| Formula | Space group | System | Theory | Result |
|---|---|---|---|---|
| Pb2GeSn | R-3m | - | PBEsol+SOC | density of states within about 0.2 eV of the Fermi level 0.177 states/eV per atom |
| A15 vanadium-gallium | - | - | revTPSS | density of states within about 0.2 eV of the Fermi level 1.786 states/eV per atom |
| Nb2AlMo | #123 | - | r2SCAN+SOC | density of states within about 0.2 eV of the Fermi level 0.688 states/eV per atom; mean Fermi velocity 3.411 10⁵ m/s |
| L12 NbIr3 | - | under uniaxial strain of +3% in the [111] direction | SCAN | density of states within about 0.2 eV of the Fermi level 0.346 states/eV per atom; mean Fermi velocity 6.389 10⁵ m/s; energy relative to the unstrained cell 25.67 meV/atom; uniaxial stress, positive in tension 18.71 GPa |